Simulation summary

[PBE+D3(BJ)] TaWS2Se2 (P3m1), Nb substituting for Ta, 1 in 4: near-Fermi-level density of states (DOS, window half-width ≈ 0.4 eV) = 0.359 states/eV per atom
[DFT (PBE)] Mg2SnCdSe4 (P4/mmm), Cl substituting for Se (next to 4 Cd and 2 Mg), 6.25% Cl: near-Fermi-level density of states (DOS, window half-width ≈ 0.4 eV) = 0.111 states/eV per atom
[r2SCAN meta-GGA] W3GeSi5 (Fmm2), As substituting for Si (next to 3 Ge, 2 Si and 5 W), 1 in 15: near-Fermi-level density of states (DOS, window half-width ≈ 0.4 eV) = 0.150 states/eV per atom
[DFT (PBEsol)] SnTe2 (I4_1/amd), neutral Sn-on-Te antisite defect, 24-atom cell: near-Fermi-level density of states (DOS, window half-width ≈ 0.4 eV) = 0.516 states/eV per atom
[r2SCAN meta-GGA] Hf4ZrNbN6 (P3m1), Hf-site Pb (site 1 of 4), 8.33% Pb: near-Fermi-level density of states (DOS, window half-width ≈ 0.4 eV) = 0.302 states/eV per atom
[DFT (PBE)] NbC (I4/mmm), Nb-site Ta, under +0.75% of biaxial strain in the (001) plane, 1 in 16: near-Fermi-level density of states (DOS, window half-width ≈ 0.4 eV) = 0.375 states/eV per atom
[RPBE] Fe3O4 (I4_1/amd), Fe-site Ga (4-fold site), 1 in 12 (remark: not the ground state): near-Fermi-level density of states (DOS, window half-width ≈ 0.4 eV) = 0.757 states/eV per atom, spin polarization ratio near the Fermi energy = -46.14 %, total spin magnetic moment of the cell = 50.84 Bohr magnetons, max. atomic spin moment ms = 3.850 Bohr magnetons
[PW91] NbMo2TaS8 (P-6m2), neutral H at an interstitial site, 36-atom cell: near-Fermi-level density of states (DOS, window half-width ≈ 0.4 eV) = 0.285 states/eV per atom
[DFT (PBE)] Sn2Si4C5Ge (Pm), neutral Sn vacancy (site 2 of 2), 24-atom cell: near-Fermi-level density of states (DOS, window half-width ≈ 0.4 eV) = 0.159 states/eV per atom
[DFT (PBE)] TaW (Cmmm), neutral vacancy on the W sublattice, 32-atom cell: near-Fermi-level density of states (DOS, window half-width ≈ 0.4 eV) = 0.806 states/eV per atom
[r2SCAN meta-GGA] BaPtSb (P-6m2), Pt-site Cu, 1 in 8 (remark: doubtful): near-Fermi-level density of states (DOS, window half-width ≈ 0.4 eV) = 0.462 states/eV per atom
[DFT (PBEsol)] InGaScSb3 (I4mm), In-site Hg, 1 in 5: near-Fermi-level density of states (DOS, window half-width ≈ 0.4 eV) = 0.471 states/eV per atom
[DFT (PBE)] Ti7CN6 (R-3m): near-Fermi-level density of states (DOS, window half-width ≈ 0.4 eV) = 0.395 states/eV per atom
[r2SCAN meta-GGA] NiH (Fm-3m): near-Fermi-level density of states (DOS, window half-width ≈ 0.4 eV) = 0.507 states/eV per atom
[DFT (PBEsol)] Fe4CoPt2Ni (Amm2), Pt-site Ga (site 1 of 2), 12.5% Ga: near-Fermi-level density of states (DOS, window half-width ≈ 0.4 eV) = 1.058 states/eV per atom, spin polarization ratio near the Fermi energy = -29.59 %, total spin magnetic moment of the cell = 51.41 Bohr magnetons, max. atomic spin moment ms = 2.626 Bohr magnetons
[TPSS] HfZrGe2S2 (P4mm), neutral vacancy on the Hf sublattice, 24-atom cell: near-Fermi-level density of states (DOS, window half-width ≈ 0.4 eV) = 0.213 states/eV per atom